Calculated properties

DFT-r2SCAN run on FeCo2Ni2 [R3m], (11-20) surface plane, d_slab = 6.1 Å finished: DOS within ~0.2 eV of EF = 0.824 states/eV per atom, degree of spin polarisation around EF = -61.95 %, largest atomic spin magnetic moment = 3.248 μ_B
DFT-PBEsol run on ferroelectric lithium niobate, S-for-O substitution (S_O), 1 out of 24 finished: ΔE_sub = 4.06 eV
DFT-HSE06 run on In3GaSb2As2 [Amm2] finished: volume = 31.8 Å³/atom
DFT-r2SCAN run on Y2VO5 [C2/c], Cr-for-vanadium substitution (Cr_V), 1 out of 4 finished: total spin magnetic moment of the cell = 5 μ_B, largest atomic spin magnetic moment = 1.589 μ_B
DFT-PBEsol run on La2Co3RhPt6 [C2/m] (remark: not the ground state) finished: DOS within ~0.4 eV of EF = 1.097 states/eV per atom, degree of spin polarisation around EF = -34.59 %, shear modulus (VRH average) = 72.01 GPa, polycrystalline Young's modulus (Hill) = 189.7 GPa, largest atomic spin magnetic moment = 1.594 μ_B, E_mix (ref. LaRh2Pt3 and LaCo2Pt3, both Cmmm) = 10.65 meV per atom
r²SCAN-L run on GaB2As2Sb [Imm2] finished: DOS within ~0.2 eV of EF = 0.064 states/eV per atom
DFT (LDA) run on Cd3MgS3Se [Pmm2] finished: volume = 24.1 Å³/atom
DFT-r2SCAN run on Co3Ag [P-6m2], (11-20) surface plane, d_slab = 7.7 Å finished: net magnetization = 1.42 μB/atom
DFT-PBEsol run on Ni3Sn2Sb [Cmcm] finished: formation energy per atom = -0.33 eV/atom
DFT-HSE06 run on HfIr5Al4 [P4/mmm], (110) surface plane, d_slab = 4.2 Å finished: workfunction = 4.75 eV
DFT-PBEsol run on Mg3Y3Au2Ag [P-62m] finished: K0 = 73 GPa
HSEsol run on Hf3ZrS2Se6, isolated sheet finished: ionization potential (IP) = 6.36 eV